ωB97M-V//r2SCAN+rVV10 predicts that the reaction O-H* + AlEt3 → O-AlEt2* + C2H6 (first ligand exchange) on amorphous Ta2O5 with 4.7 OH per nm² (1.27 nm² cell) (remark: r2SCAN+rVV10 missed its lab check on barriers; one patch of a glass that a learned potential made) has a forward reaction barrier from the adsorbed state of 0.48 eV, a transition state energy with respect to the isolated reactants of -1.56 eV and a reverse barrier from the adsorbed products of 1.19 eV.

HSE06-D3(BJ)//r2SCAN+rVV10 with a ωB97M-V cluster correction predicts that the etch step (*N)2(*NH)Si(OH) + H2O(g) → (*N)2Si(OH)2···*NH2 (H2O adding across the Si-N back bond (to *NH)) on NH2/NH-terminated β-Si3N4(0001) (6.0 NH2/nm², 6.0 NH/nm²) (1.50 nm² cell) (remark: r2SCAN+rVV10 missed its lab check on barriers) has a ΔE‡ relative to the adsorbed reactants of 2.14 eV, a barrier height relative to the separated reactants of 1.62 eV and a reverse barrier of 0.57 eV.

r2SCAN+rVV10 gives the reaction O-H* + O-Hf(OH)3* → (O)2Hf(OH)2* + H2O (condensation; following O-H* + HfCl4 → O-HfCl3* + HCl and then O-HfCl3* + H2O → O-HfCl2(OH)* + HCl and then O-HfCl2(OH)* + H2O → O-HfCl(OH)2* + HCl and then O-HfCl(OH)2* + H2O → O-Hf(OH)3* + HCl; the grafted Hf is bonded to one O and two OH of the surface) on hydroxylated α-Al2O3(0001), with 15.3 bridging OH per nm² (1.37 nm² cell) (remark: not checked against measurements) a ΔE‡ of 0.65 eV, a reverse barrier from the adsorbed products of 0.36 eV and an overall kinetic barrier for reaction and desorption (largest cumulative climb between any state and a later one) of 1.72 eV.

r2SCAN+rVV10 gives the reaction Et2S → C4H9S* + H* (by C-H scission, on the surface's metal atoms; Et2S = diethyl sulfide) on TiN (100), bare (1.16 nm² cell) (remark: this method missed its lab check on barriers) a transition-state energy relative to the adsorbed state of 1.64 eV and a TS energy relative to separated reactants of 0.57 eV.

HSE06-D3(BJ)//r2SCAN+rVV10 predicts that the reaction NH2* → NH* + H* (decomposition of an adsorbed fragment; the group's H moves to a surface C atom that is bonded to its site) at two bonded surface atoms (Si-NH2 and bare C) on otherwise H-covered 4H-SiC(11-20) (1.07 nm² cell) (remark: r2SCAN+rVV10 missed its lab check on barriers) has a ΔE‡ of 2.26 eV and a reverse barrier of 1.85 eV.

HSE06-D3(BJ)//r2SCAN+rVV10 gives the reaction O-H* + Ru(dmbd)(CO)3 → O-Ru(CO)3(dmbd·H)* (Ru(dmbd)(CO)3 = tricarbonyl(2,3-dimethylbutadiene)ruthenium) on a-HfO2 with an OH site density of 6.7 sites/nm² (1.19 nm² cell) (remark: r2SCAN+rVV10 missed its lab check on barriers; a lower path may exist; one patch of a glass that a learned potential made) a transition-state energy relative to the adsorbed state of 1.91 eV and a TS energy relative to separated reactants of 0.60 eV.

ωB97M-V//r2SCAN+rVV10 with a CCSD(T) cluster correction predicts that the etch step (*O)2SiF(OH) + HF(g) → (*O)2SiF2 + H2O(g) (HF replacing OH) on amorphous SiO2 with a surface OH concentration of 4.1 × 10¹⁴ cm⁻² (at a site where one Si atom starts bonded to F at 1.59, O at 1.59, O at 1.61, O at 1.63 Å, 1.45 nm² cell) (remark: r2SCAN+rVV10 missed its lab check on barriers; one patch of a glass that a learned potential made; one site of one small amorphous model; the reference surface relaxed to a lower form; the surface is metastable, as it has a lower form) has an intrinsic barrier from the adsorbed state of 1.10 eV, a TS energy relative to separated reactants of 0.65 eV and an energy barrier of the back reaction from an intermediate of 1.23 eV.

HSE06-D3(BJ)//r2SCAN+rVV10 gives the reaction GeH3* → GeH2* + H* (decomposition of an adsorbed fragment; the group's H moves to a surface Si atom that is two bonds from its site, and its Ge atom bonds to a surface Si atom that is bonded to its site) at the two atoms of one dimer (Si-GeH3 and Si-H) on otherwise clean Si(001)-2×1 under −3.0% in-plane strain (2.22 nm² cell) (remark: r2SCAN+rVV10 missed its lab check on barriers; a bare dimer is flat rather than buckled in some state; a state with two lone dangling bonds may have a lower, spin-polarized form) a ΔE‡ of 0.82 eV and a reverse barrier of 0.83 eV.

ωB97M-V//r2SCAN+rVV10 predicts that the reaction Ru(CO)3(tmm·H)* + H2 → RuH(CO)3* + tmm·H2 on a-TiO2 with chemisorbed Ru(CO)3(tmm·H) (OH: 4.1 nm⁻², bound through O, formed from Ru(tmm)(CO)3 + O-H*) (1.46 nm² cell) (remark: not checked against measurements; one patch of a glass that a learned potential made) has a transition-state energy relative to the adsorbed state of 1.60 eV, a TS energy relative to separated reactants of 1.49 eV, a reaction energy from the separated reactants to the adsorbed products of -0.90 eV, an overall reaction energy, separated reactants to separated products of 0.84 eV, a reaction energy from the separated reactants to the separated products, with the surface annealed of 0.22 eV and an energy of desorption of the volatile product of 1.74 eV.

RPBE//r2SCAN+rVV10 gives the etch step *RuCl3 + *Cl → RuCl4(g) (the Ru is an adatom, and takes Cl from the terrace) on Ru(0001) + 4.0 Cl nm⁻² (terrace) (1.01 nm² cell) (remark: not checked against measurements; a lower path may exist; its electronic state is in doubt; the saddle may be that of another motion) a kinetic barrier of 0.13 eV and a reverse barrier from the adsorbed products of 0.33 eV.

rev-vdW-DF2//r2SCAN+rVV10 predicts that the etch step (*Ge)2SiF2 + HF(g) → (*Ge)SiF3 + *GeH (HF breaking the Si-Ge back bond; once the site has reacted with 1 F2) on 2×1-reconstructed Si0.5Ge0.5(100) surface, one F per dimer atom (at a site where one Si atom starts bonded to F at 1.58, F at 1.59, Ge at 2.37, Ge at 2.37 Å, 1.22 nm² cell) (remark: r2SCAN+rVV10 missed its lab check on barriers; one random arrangement of the alloy) has an intrinsic barrier from the adsorbed state of 1.35 eV, a TS energy relative to separated reactants of 0.91 eV and a reverse barrier of 1.81 eV.

PBE0-D3(BJ) on r2SCAN+rVV10 geometries gives the reaction Si-H + HF → Si-F + H2 of one molecule with one Si-H bond in silicon (amorphous, hydrogenated, 10 at.% H, cell formula H12Si108) (at one 1.5 Å bond picked as typical, with the attacked Si bonded to H at 1.50, Si at 2.35, Si at 2.36 and Si at 2.36 Å, and the leaving H to 1 Si) (remark: barely checked against measurements; a learned potential made the glass; probably about 0.2 eV too low, to judge by coupled cluster on molecules) an activation energy E_a from the lowest-energy pre-reaction state at the bond of 1.66 eV.